DFT results

Calculations on Nb substituting for Sc in ScZr3Ru4 (space group R-3m) (1 in 4) with r2SCAN yield a substitution energy E_sub of 0.79 eV. Calculations on Bi substituting for P in Mg2PN3 (space group Cmc21) (1 in 8) with PBEsol yield a substitution energy E_sub of 6.81 eV. Calculations on yttrium incorporated on the tantalum sublattice (Y_Ta) in TaB2 (space group #164) (site fraction 1/18) with r2SCAN+SOC yield a substitution energy E_sub of -0.23 eV. Calculations on tellurium incorporated on the selenium sublattice (Te_Se) in Pb2Cd2S3Se (space group #166) (site fraction 1/4) with LDA yield a substitution energy E_sub of 0.65 eV.